Computed values

Formula, Space group, Method, D(EF) [per eV per atom]
CaNi2Ir3, P6/mmm, r2SCAN, 0.88
Ca8Rh2Pd, Cm, r2SCAN, 0.61
Sr3AgBi3, C2/m, r2SCAN+rVV10, 0.11
SrAuZn2Ga, Imm2, r2SCAN, 0.49
TiPt3Zn2, P-3m1, r2SCAN, 0.53
Ti2V4Al3N3, C2/c, r2SCAN, 0.42
LaNi4As2, R-3m, r2SCAN, 0.59
Pd14AuIn, Amm2, r2SCAN, 1.14
Ba6Ag2AuO, P21/c, r2SCAN, 0.62
BaRhAl9, P63/mmc, r2SCAN, 0.38
PdPt5, Cmmm, r2SCAN, 1.18
HfNiPdAl, P63mc, r2SCAN, 0.59